Computed values

wurtzite GaN (P63mc), V_Ga–F_N center, charge +1, spin 1, about Cs symmetry, nucleus: Ga with 4 N at 1.92 to 1.95 Å, 1.92 Å from the atom with the most spin, mean of 2 alike / PBEsol on HSE06 geometries (remark: the ground state is unsure) / quadrupole coupling eQVzz/h of ⁶⁹Ga -9.85 MHz / net spin on the atom (in its Voronoi cell) -0.001 electrons